First-principles data

Formula; Space group; Case; Theory; Result
BeCuSn2As4; I-42m, No. 121; -; r²SCAN; lowest optical phonon frequency at Γ (imaginary shown as negative) 75.57 cm⁻¹
Pt4Ni6LiAu; I4/mmm, No. 139; lattice parameters set to Pt4Pd6LiAu values; GGA-PBEsol; "average distance from each atom to its closest neighbor 2.677 Å; mean Ni-site bond distance (CN = 12) 2.750 Å"